Calculated properties

With LDA, we obtain for VGeO$_4$ (space group I$\bar{4}$, #82) (uniaxial strain ε = -1% along [001]) an electronic density of states near the Fermi level (within about 0.2 eV) of 0.559 states/eV per atom, a spin polarisation near the Fermi level of 99.70 % and a maximum local spin moment of 0.875 μ_B.
Calculations on Hf$_2$SiAs$_3$ (space group P$\bar{4}$m2, #115) with BEEF-vdW yield an electronic density of states near the Fermi level (within about 0.2 eV) of 0.315 states/eV per atom.
With HSE06, we obtain for Cd4SnTe5 (space group I4/mmm) (on the lattice of Ca4SnTe5) an electronic density of states near the Fermi level (within about 0.2 eV) of 0.209 states/eV per atom.
With MS0, we obtain for InCu$_2$Sb (space group R$\bar{3}$m, #166) an electronic density of states near the Fermi level (within about 0.2 eV) of 0.366 states/eV per atom and a mean Fermi velocity ⟨v$_F$⟩ of 11.61 10⁵ m/s.
Calculations on CuNiSn$_4$ (space group R$\bar{3}$m, #166) with PBEsol yield an electronic density of states near the Fermi level (within about 0.2 eV) of 0.362 states/eV per atom.
With r²SCAN+SOC, we obtain for TiHfNbC$_3$ (space group Imm2, #44) an electronic density of states near the Fermi level (within about 0.2 eV) of 0.261 states/eV per atom.
With r2SCAN, we obtain for ordered NiGa$_{0.5}$Al$_{0.5}$ (space group Fm$\bar{3}$m, #225) an electronic density of states near the Fermi level (within about 0.2 eV) of 0.414 states/eV per atom, a mean Fermi velocity ⟨v$_F$⟩ of 7.300 10⁵ m/s, a Drude plasma energy ħω_p averaged over directions of 7.339 eV and a product of resistivity and electron mean free path, averaged over directions of 7.209 10⁻¹⁶ Ω m².
Calculations on Zr$_6$AgGa (space group Pm$\bar{3}$, #200) with WC yield an electronic density of states near the Fermi level (within about 0.2 eV) of 0.957 states/eV per atom.
With WC, we obtain for Li3Ga (space group Fm-3m) (-2.4% biaxial strain in the (110) plane) an electronic density of states near the Fermi level (within about 0.2 eV) of 0.388 states/eV per atom and a mean Fermi velocity ⟨v$_F$⟩ of 8.151 10⁵ m/s.
Calculations on V$_2$MoCu (space group P4/nmm, #129) with r²SCAN+D3(BJ) yield an electronic density of states near the Fermi level (within about 0.2 eV) of 0.614 states/eV per atom.
With HISS+SOC, we obtain for W3TiN4 (space group Pm) an electronic density of states near the Fermi level (within about 0.2 eV) of 0.066 states/eV per atom.
Calculations on W$_3$VC$_4$ (space group P$\bar{6}$m2, #187) with PBEsol yield an electronic density of states near the Fermi level (within about 0.2 eV) of 0.388 states/eV per atom, a VRH shear modulus G of 243.2 GPa, an aggregate Young's modulus Y (VRH) of 600.6 GPa, an elastic stiffness constant C$_{11}$ of 660.1 GPa, an elastic stiffness constant C$_{12}$ of 240.6 GPa and an elastic stiffness constant C$_{13}$ of 174.3 GPa.
Calculations on Hf4ZnO2S (space group P-6m2) with PBEsol yield an electronic density of states near the Fermi level (within about 0.2 eV) of 0.696 states/eV per atom, a VRH shear modulus G of 57.45 GPa, an aggregate Young's modulus Y (VRH) of 154.6 GPa, an elastic stiffness constant C$_{11}$ of 253.6 GPa, an elastic stiffness constant C$_{12}$ of 95.99 GPa and an elastic stiffness constant C$_{13}$ of 146.9 GPa.
With PBEsol, we obtain for CaPdGa$_2$Ge (space group I4mm, #107) an electronic density of states near the Fermi level (within about 0.2 eV) of 0.332 states/eV per atom, a VRH shear modulus G of 30.19 GPa, an aggregate Young's modulus Y (VRH) of 80.36 GPa, an elastic stiffness constant C$_{11}$ of 111.9 GPa, an elastic stiffness constant C$_{12}$ of 38.89 GPa and an elastic stiffness constant C$_{13}$ of 76.03 GPa.
Calculations on Au$_3$AgCu$_2$ (space group P4/mmm, #123) with r²SCAN+SOC yield an electronic density of states near the Fermi level (within about 0.2 eV) of 0.293 states/eV per atom.
Calculations on AgGa$_2$Ge (space group P4/mmm, #123) (using the MgGa$_2$Ge cell parameters) with HSE06 (remark: doubtful: the k-mesh, or the interpolation on it, may be too coarse) yield an electronic density of states near the Fermi level (within about 0.2 eV) of 0.305 states/eV per atom and a mean Fermi velocity ⟨v$_F$⟩ of 11.53 10⁵ m/s.
Calculations on CaScZn4 (space group Pmmm) (+2% biaxial strain in the (001) plane) with PBEsol yield an electronic density of states near the Fermi level (within about 0.2 eV) of 0.609 states/eV per atom, a total energy per atom referenced to zero strain of 5.704 meV/atom and a direction-averaged in-plane stress σ$_{ip}$ (positive for tension) of 2.442 GPa.
Calculations on RhGe$_2$ (space group I4/mcm, #140) with PBEsol yield an electronic density of states near the Fermi level (within about 0.2 eV) of 0.409 states/eV per atom, a VRH shear modulus G of 61.84 GPa, an aggregate Young's modulus Y (VRH) of 164.0 GPa, an elastic stiffness constant C$_{11}$ of 279.6 GPa, an elastic stiffness constant C$_{12}$ of 99.10 GPa and an elastic stiffness constant C$_{13}$ of 93.01 GPa.
Calculations on Hf$_4$CO$_3$ (space group P4/mmm, #123) with r2SCAN yield an electronic density of states near the Fermi level (within about 0.2 eV) of 0.394 states/eV per atom.
With r²SCAN+D3(BJ), we obtain for TiSe2 (space group R3m) an electronic density of states near the Fermi level (within about 0.2 eV) of 0.507 states/eV per atom and a mean Fermi velocity ⟨v$_F$⟩ of 1.374 10⁵ m/s.
With BEEF-vdW, we obtain for Sr2Fe3O5 (space group Cmmm) an electronic density of states near the Fermi level (within about 0.2 eV) of 0.559 states/eV per atom, a spin polarisation near the Fermi level of -73.17 % and a maximum local spin moment of 3.132 μ_B.
With r2SCAN, we obtain for BaAuAs$_2$ (space group Cmcm, #63) an electronic density of states near the Fermi level (within about 0.2 eV) of 0.337 states/eV per atom.
Calculations on Hf$_3$C$_2$F (space group P$\bar{3}$m1, #164) with r²SCAN-L yield an electronic density of states near the Fermi level (within about 0.2 eV) of 0.320 states/eV per atom.
With rev-vdW-DF2+SOC, we obtain for B2 ZrCo (space group Pm-3m) (remark: not the ground state) an electronic density of states near the Fermi level (within about 0.2 eV) of 1.230 states/eV per atom, a maximum local spin moment of 0.626 μ_B and a highest atom-resolved orbital moment m$_L$ in absolute value of 0.037 μ_B.